Calculated properties

Crystal; System; Theory; Remark; Result
reaction AlH3(N(CH3)3)* → AlH3* + N(CH3)3* on Al/Ni-terminated NiAl(110) precovered with 1.2 acac per nm²; 1.64 nm² cell, acac: acetylacetonate; harmonic transition-state theory on r2SCAN+rVV10//rev-vdW-DF2; "the same calculation in rev-vdW-DF2 missed its lab check on clean surfaces' barriers; only an estimate, as no saddle converged; may be too fast, as any rise to the separated fragments isn't counted"; "base-10 logarithm of the forward reaction rate constant in s⁻¹ at 200 °C 5.7; base-10 logarithm of the forward reaction rate constant in s⁻¹ at 300 °C 7.1; base-10 logarithm of the forward reaction rate constant in s⁻¹ at 400 °C 8.1; common logarithm of the reaction probability per surface collision from the gas phase at 300 °C, layer blocking not included 0.0"
gas-phase reaction Zn(allyl)Cl → ZnCl + allyl; -; a collision-limit estimate on PBE0-D3(BJ); not checked against measurements; "maximum possible log10 k∞ at 200 °C, k∞ in s⁻¹ -7.5; maximum possible log10 k∞ at 300 °C, k∞ in s⁻¹ -3.1; maximum possible log10 k∞ at 400 °C, k∞ in s⁻¹ 0.0"
HCHO adsorbed on bare C54-TiSi2(001); coverage 0.64 per nm², intact; RPBE; "not checked against measurements; the thin slab distorts; the surface is metastable, as it has a lower form"; electronic adsorption energy ΔE_ads, exothermic negative -1.67 eV
hydroxylated alpha-phase Al2O3 (0001) with 15.3 × 10¹⁴ bridging OH groups per cm²; Si atom (bonded to 2 H and 2 Cl, and to O of the surface) of intact adsorbed SiH2Cl2, surface coverage 0.73 nm⁻²; HSE06 ΔSCF on r2SCAN+rVV10 geometries; "its lab check passed, but had no case like this; a bond of the surface opens"; silicon 2p3/2 ionisation energy referred to the adsorbate-free surface's vacuum level after calibration against a single measured line 106.41 eV